DFT results

- willemite-II Si3N4: DFT-r2SCAN density 3.49 g/cm³, energy above the convex hull of competing phases 100 meV per atom, cohesive energy of the solid 5.91 eV/atom [experimental value: Si3N4 (hexagonal): density = 3.2 g/cm³ (293 K); Si3N4 (α, P31c): cohesive energy = 3993.2 kJ/mol, or 5.9124 eV per atom]
- LiReO4 (lithium rhenium oxide) (P-1): DFT-r2SCAN area-averaged γ of the equilibrium crystal shape (ECS) 0.16 J/m², largest {hkl} Wulff area fraction 29 %, degree of flatness of the equilibrium particle shape 1.13, elongation of the equilibrium morphology 1.33, sphericity Ψ of the equilibrium particle shape 0.85, formation energy of a 5-nanometer particle -1.976 eV/atom
- AgIn2PN4 (Pmn21): DFT-r2SCAN ε_elec from r2SCAN 6.04
- ordered Cd0.75Zn0.25O (Pmn21), F substituting for O (F(O)): the study of a defect (r²SCAN+rVV10, against HSE06's band edges) formation energy of the defect with the Fermi level at mid-gap, under growth conditions that favour it -1.25 eV
- KZr3O2N2 (P-3m1): a learned potential, on a structure that the potential relaxed and DFT didn't MLIP-relaxed volume (no DFT relaxation) 12.84 Å^3/atom, formation energy from a machine-learning potential on its own relaxed structure without DFT relaxation -2.297 eV/atom, energy relative to competing phases from a machine-learning potential, on a geometry optimized with the potential but not with DFT 86 meV per atom
- SrBeSi2S6 (I4/mcm): r²SCAN+rVV10 density 2.55 g/cm³, energy above the convex hull of competing phases 10 meV per atom, cohesive energy of the solid 4.62 eV/atom
- intermetallic MgNiAl2 (P4/mmm), (001)-oriented surface, non-spin-polarized: DFT-r2SCAN surface energy γ 0.9 J/m²
- NbNi8 (I4/mmm): DFT-PBEsol enthalpy of formation -0.1 eV/atom
- Al5As3Se3 (Cm), (110) surface: r²SCAN+rVV10 surface energy γ 0.8 J/m²
- B5CN4 (Pmma), (010)-oriented surface: DFT-PBEsol surface energy γ 3.0 J/m²
- CdI2-type HfS2, (0001)-oriented surface: r²SCAN+rVV10 surface energy γ 0.2 J/m²
- intermetallic MgPt2Al2 (I4/mmm), (001)-oriented surface: DFT-PBEsol surface energy γ 1.5 J/m²